Computed values

formula & symmetry & system & functional & remark & result \\
\hline
reaction AlH3* + CuCl* → AlH3Cl* + Cu* on Cu(111) & - & - & harmonic transition-state theory on RPBE//rev-vdW-DF2 & a lower path, on which other bonds change too, may exist; further bonds break past the saddle & log10(k$_f$/s⁻¹) at 200 °C, per site at unit coverages 9.2; log10(k$_f$/s⁻¹) at 300 °C, per site at unit coverages 9.8; log10(k$_f$/s⁻¹) at 400 °C, per site at unit coverages 10.2; log10 of the site-normalized backward rate constant in s⁻¹ at unit coverages, 300 °C 5.0 \\
Al$_3$Ti & I4/mmm, tetragonal & randomly placed Ti atoms on Al sites, D0_22 phase, defects on 16% of Al sites, or 12.0 per 100 total sites & r²SCAN on PBEsol geometries & - & DOS at E$_F$ 0.67 states/(eV atom) \\
($\bar{1}$11)-oriented monoclinic HfO$_2$ after surface hydroxylation (2.3 × 10¹⁴ terminal and 2.3 × 10¹⁴ bridging OH groups/cm²) & - & surface Hf atom (bonded to 6 O, and to S of the adsorbate; 1.8 Å below the adsorbate-free surface's top heavy atom) beside intact adsorbed MeSH, at a coverage of 0.76/nm² & PBEsol ΔSCF on r²SCAN+rVV10 geometries & its lab check passed, but had no case like this; less sure for a transition metal in a compound & E$_B$(Hf 4f7/2) − E$_B$(substrate Hf 4f7/2) 0.10 eV \\
Al$_5$W & P6$_3$22, hexagonal & off-center Cl on W's site & RPBE & not checked against measurements & formation energy relative to the most stable Cl site in the extreme Al-rich limit, where a native defect has zero formation energy 0.00 eV; formation energy relative to the most stable Cl site in the extreme W-rich limit, where a native defect has zero formation energy 1.72 eV; ΔE$_f$ relative to the most stable Cl site (midpoint chemical potentials) 0.28 eV \\
alpha-Al$_2$O$_3$ & R$\bar{3}$c, rhombohedral & point defect Cu$_{\mathrm{i}}$, charge +3, spin 1, about S6 symmetry, nucleus: O with 4 Al at 1.91 to 2.12 Å and 1 Cu at 1.92 Å, 1.92 Å from the atom with the most spin, mean of 6 alike & HSE06 & - & p-orbital spin population in the atom's PAW sphere 0.138 electrons \\
Mo(100) slab, initially bare, with Cl surface coverage of 7.6 atoms per square nanometre & - & removal of one surface atom as MoCl4(g), surface unit cell of 0.79 nm² & rev-vdW-DF2//r²SCAN+rVV10 & not checked against measurements; an upper bound; r2SCAN+rVV10's magnetism here may be an artefact & removal energy of the most easily removed site found, with surface species providing any ligands 8.31 eV \\
Mo(OH)* → MoO* + H* on the Mo/Si-terminated (110) surface of tetragonal MoSi$_2$ & - & - & harmonic transition-state theory on RPBE//rev-vdW-DF2 & - & log10(k$_f$/s⁻¹) at 200 °C -1.8; log10(k$_f$/s⁻¹) at 300 °C 0.6; log10(k$_f$/s⁻¹) at 400 °C 2.3; log10 of the site-normalized backward rate constant in s⁻¹ at unit coverages, 300 °C 3.0 \\
initially bare amorphous InGaZnO4, after adsorbing 12.0 HBr per nm² & - & 1.16 nm² cell & r²SCAN+rVV10 & a rebuilt layer, which a real surface needn't reach; one patch of a glass that a learned potential made & pre-modification mean Bader charge of surface In that becomes bonded to 1 added Br 1.92 e; mean QTAIM (Bader) atomic charge of surface In in the modified surface, 1 added Br attached 1.80 e; pre-modification average In–O back-bond distance (bonds that remain unbroken) at surface In sites that bind 1 added Br 2.097 Å; post-modification average In–O back-bond distance (unbroken bonds) at surface In sites with 1 added Br 2.083 Å \\
the gas-phase dissociative electron attachment e⁻ + Al(tBu)2 → Al(tBu) + tBu⁻ & - & - & ωB97M-V//ωB97X-D3(BJ) & not checked against measurements & thermochemical reaction threshold ΔE(0 K) 1.37 eV \\
amorphous SiO2 with 4.1 OH per nm² & - & etch step (*O)SiF3 + CH2F2(g) → *OCH2F + SiF4(g) (CH2F2 breaking the last Si-O back bond; once the site has reacted with 2 HF), at the Si that starts bonded to F at 1.56, F at 1.57, F at 1.57 and O at 1.60 Å, whose 1.60 Å bond breaks, 1.45 nm² cell & rev-vdW-DF2//r²SCAN+rVV10 & r2SCAN+rVV10 missed its lab check on barriers; one patch of a glass that a learned potential made; one site of one small amorphous model; the surface is metastable, as it has a lower form & energy barrier from the adsorbed reactants to the transition state 1.98 eV; TS energy relative to isolated reactants 1.70 eV; reverse activation barrier with respect to the adsorbed final state 1.88 eV; effective barrier (largest energy rise from an earlier to a later state along the pathway, including desorption) 1.98 eV \\
gaseous NH2Cl & - & name: chloroamine & B2GP-PLYP-D3(BJ)//ωB97X-D3(BJ) & not checked against measurements & adiabatic ionisation energy 9.52 eV; adiabatic EA (anion relaxes to weakly associated fragments) 1.51 eV; VDE (anion optimizes to a loose complex of fragments) 4.01 eV \\
the gas-phase dissociation NiHCl⁺ (rearranged) → NiCl + H⁺ & - & - & ωB97M-V//ωB97X-D3(BJ) & not checked against measurements; an electronic state is unsure & D(0 K) 7.66 eV \\